Computed values

the [BiF(H₂O)₇]²⁺ complex in water (spin singlet, dodecahedral coordination) was studied in B3LYP-D4/C-PCM with 12 explicit outer waters, where its average Bi–F bond length equals 2.307 Å, its mean bismuth–oxygen distance for inner-sphere water ligands equals 2.556 Å, its number of solute–H···OH₂ hydrogen bonds to the outer waters equals 13 and its no. of H-bonds accepted from outer H₂O equals 5.